First-principles data

tetragonal Ta₄NiBeH₂ [I422] by r²SCAN => theoretical E_gap 0.00 eV
tetragonal Li₂SO₄ (lithium sulphate) [I4/m] by r²SCAN => optical permittivity ε_opt 1.96
NaLi2H3 [Immm], gap: HSE06, wavelength: 589, thickness: 500 by r2SCAN with independent particles and HSE06's gap, where absorption reaches 1 per μm (remark: by direct transitions alone, 0.96 eV above the indirect gap) => photon energy at α = 1 × 10⁴ cm⁻¹ 4.40 eV
monoclinic MgTi₂O₂(PO₄)₂ [P2₁/c] by r2SCAN+rVV10 => net magnetic moment μ 0.00 μB/atom
NbAsO4 [C2/c] by r²SCAN => heat of formation -2.15 eV/atom
marcasite-type ruthenium diarsenide by r2SCAN+rVV10 => theoretical smallest direct band-gap energy Eg,dir 0.95 eV
Cu2SiTe2S [Cc] by HSE => theoretical smallest direct band-gap energy Eg,dir 0.76 eV
Ho2TiO5 [Pnma] by r²SCAN (remark: without LO-TO splitting) => maximum zone-center phonon frequency (no LO-TO splitting) 864 cm^-1
tetragonal Ta₃W₅ReRu [P4mm] by r²SCAN => mean absorption cross section per unit volume of a small sphere in water at wavelengths from 700 to 1350 nm 3.3 μm² per μm³, mean absorption cross section per unit volume of a small sphere in water at wavelengths from 400 to 700 nm 10.8 μm² per μm³
Ca(SCN)2 [C2/c] by r2SCAN+rVV10 (remark: without LO-TO splitting) => maximum zone-center phonon frequency (no LO-TO splitting) 2089 cm^-1
tetragonal Dy₂HgSn₂ [P4/mbm] by r²SCAN => heat of formation -0.61 eV/atom
tetragonal NaCuSn₄Te₅ [I-4] by r²SCAN => electron effective mass in the lightest direction 0.14 m₀, effective electron mass mn* in the direction of largest mass 0.46 m₀, electron density-of-states effective mass 1.265 m₀, splitting between the lowest and next conduction bands at the conduction band minimum 0.18 eV, effective hole mass mh* along the direction of smallest mass 0.116 m₀, largest principal effective mass of holes 0.248 m₀
BaPtAs [P-6m2] by a learned potential, harmonic, on a structure that the potential relaxed and DFT didn't => frequency of the softest zone-centre optic mode with a machine-learning interatomic potential (negative when imaginary) 74 cm^-1, maximum phonon frequency at Γ from a machine-learned interatomic potential (no NAC) 205 cm^-1, MLIP-predicted frequency of the softest cell-doubling mode (negative for an unstable mode) 53 cm^-1, most negative phonon frequency (MLIP, 0 if no imaginary modes) 0 cm^-1, MLIP maximum phonon frequency 211 cm^-1, MLIP-predicted mean phonon wavenumber 107 cm^-1
rhombohedral LiFeTi₂O₆ [R3] by r2SCAN+U => net magnetic moment μ 0.00 μB/atom
orthorhombic Li₆BaPd [Imm2], no spin by r²SCAN => theoretical density 2.38 g/cm³, cohesive energy (E_coh) 2.06 eV/atom, Fermi-level density of states 0.379 per eV per atom
hexagonal H₂Si₂O₃ (HSQ) [P6mm] by r²SCAN => theoretical E_gap 7.02 eV
Ca2NBr [R-3m] by r²SCAN => theoretical E_gap 2.80 eV
orthorhombic Li₂SiO₃ (lithium metasilicate) [Cmc2₁] by at 0 K, r2SCAN => largest clamped electro-optic coefficient 2.14 pm/V, clamped (n³r)_max 9.0 pm/V, largest clamped electro-optic figure of merit n³r/ε with ε along the field 1.24 pm/V
tetragonal CaSnN₂ [I-42d] by r²SCAN => CBM effective mass 0.28 m₀
Hf3IrAu2Al3 [P3m1] by r²SCAN => theoretical E_gap 0.00 eV
CsBiF6 [R-3] by r2SCAN, of the electrons alone, at long wavelengths => refraction index 1.489, birefringence Δn 0.013
PaVB2 [Pnma] by r²SCAN => net magnetic moment μ 0.00 μB/atom
cubic ZrRhBi [F-43m] by r²SCAN => net magnetic moment μ 0.00 μB/atom
tetragonal ZnAl [P4/mmm] by r²SCAN => average volume per atom 15.3 Å3/atom